| Formula | Space group | Functional | Result |
|---|---|---|---|
| GdScO3 | Pnma | BEEF-vdW, with faces that a learned potential relaxed and DFT didn't | E$_{f}$ (5 nm NP, from slabs relaxed by MLIP, not DFT) -3.382 eV/atom |
| Sc$_{2}$HfO$_{4}$S | No. 166 | r2SCAN | cell volume per atom 13 A^3/atom |
| Nb$_{8}$SbS | No. 99 | a learned potential, on a structure that the potential relaxed and DFT didn't | mean atomic volume of the structure optimised with a machine-learned potential and not with DFT 18.10 A^3/atom; ΔE$_{f}$ with both energy and relaxation from an ML potential instead of DFT -0.287 eV/atom; energy relative to competing phases from a machine-learning potential, on a geometry optimized with the potential but not with DFT 116 meV atom⁻¹ |
| δ′-Ti$_{2}$N (101) | - | PBEsol | γ$_{surf}$ 2.7 J m-2 |
| PbSb2O6-type CaSb$_{2}$O$_{6}$ | - | r²SCAN+U, scaled to measurement | r²SCAN+U emission energy E$_{em}$ of Mn²⁺ 2.48 eV |
| YNi$_{4}$Si | No. 65 | r2SCAN | modulus of elasticity in shear 79 GPa; Young modulus 205 GPa |
| NaLiHgZnGa$_{2}$S$_{6}$ (110) | No. 5 | r2SCAN | γ$_{surf}$ 0.4 J m-2 |
| Na$_{2}$Ni$_{7}$O$_{14}$ | No. 148 | r²SCAN+U | modulus of elasticity in shear 35 GPa; Young modulus 91 GPa |